amorphous InGaZnO4 quenched at 3 K/ps, O atom (of a hydroxyl; neighbours In at 2.19 Å (which has 6 O), In at 2.20 Å (5 O), In at 2.29 Å (5 O); H at 0.997 Å; 1.0 Å from the defect) at interstitial H (charge +1; as a hydroxyl; nearest metals In at 2.5 Å, In at 2.7 Å, In at 2.7 Å, Zn at 2.7 Å and Ga at 2.7 Å), 1 eV broadening, energy scale calibrated to ZnO's measured peak / r2SCAN with a full core hole (remark: not checked against measurements; a learned potential made the glass) / σ_peak (O K-edge absorption, 1st of 2 peaks): 0.96 Mb / O K-edge XAS peak cross-section (peak 2 of 2): 1.77 Mb